compound	symmetry	system	theory	remark	ΔEf [eV]
Na2TaNbO6	No. 148	neutral sodium on the tantalum site, 40-atom cell, μi = μi(pure element)	PET-OMat-S (machine-learned potential)	-	13.60
rubidium hexafluoroarsenate	No. 148	neutral interstitial oxygen, 24-atom cell, μi = μi(pure element)	r2SCAN	-	2.52
WMoN2	No. 156	neutral molybdenum-site vacancy (site 2 of 2), 32-atom cell, μi = μi(pure element)	MACE-MPA-0 (machine-learned potential)	doubtful	0.12
MgHg3ZnTe5	No. 44	neutral mercury-site vacancy (site 1 of 3), 30-atom cell, μi = μi(pure element)	PBEsol	-	1.93
cubic silicon nitride	-	neutral silicon-site vacancy (4-fold site), 28-atom supercell, Si-rich conditions	PET-OMat-S (machine-learned potential)	-	9.28
rock-salt LaAs	Fm-3m	neutral As vacancy, 32-atom cell, La-rich	vdW-DF	doubtful: it includes the strain energy of another functional's geometry	0.30
MgSn3O4	No. 107	neutral oxygen-site vacancy, 32-atom cell, μi = μi(pure element)	r²SCAN+D3(BJ)	-	4.82
R8 germanium	-	neutral interstitial carbon, 32-atom cell, μi = μi(pure element)	PET-OMAD-S (machine-learned potential)	-	2.80
Zr3TiO8	No. 121	neutral native zirconium interstitial, 24-atom cell, μi = μi(pure element)	PBEsol	-	1.69
Y2Sc2Si3	No. 187	neutral yttrium-site vacancy (3-fold site), 28-atom cell, μi = μi(pure element)	r2SCAN	doubtful: it includes the strain energy of another functional's geometry	3.74
TaMoS2Se2	P3m1	neutral Ta vacancy, 24-atom cell, from the pure elements	r2SCAN	doubtful: it includes the strain energy of another functional's geometry	4.35
D019 ZrNi3	P63/mmc	neutral Zr-on-Ni antisite, 24-atom cell, Ni-rich	MACE-MPA-0 (machine-learned potential)	-	3.43
Nb4CoP	No. 124	neutral cobalt-site vacancy, 24-atom cell, μi = μi(pure element)	PBEsol	doubtful: it includes the strain energy of another functional's geometry	2.99
GeSi9	No. 8	neutral silicon-site vacancy (site 1 of 9), 30-atom supercell, Ge-rich conditions	PBE	doubtful	2.54
Mo4SSe7	No. 156	neutral selenium-site vacancy (site 6 of 7), 36-atom cell, μi = μi(pure element)	r²SCAN+D3(BJ)	-	3.11
In2AlAs2Sb	No. 44	neutral arsenic on the antimony site, 30-atom cell, μi = μi(pure element)	PBE	-	-0.46